DFT results

1. monoclinic HfO2 (P21/c), La on Hf's site next to Zr on Hf's site, charge +1, spin 1, about C1 symmetry, nucleus: Hf with 7 O at 2.00 to 2.30 Å, 3.98 Å from the atom with the most spin: r²SCAN on HSE06 geometries Voronoi spin population of the atom -0.012 electrons
2. 4H-SiC (P63mc), Mg on Si's site next to Mg on Si's site, 4H polytype, charge -1, spin 3/2, on the hexagonal site of Si and the quasi-cubic site of Si, about C1 symmetry, nucleus: Si with 4 C at 1.81 to 1.89 Å, 3.89 Å from the atom with the most spin: r²SCAN on HSE06 geometries Voronoi spin population of the atom 0.002 electrons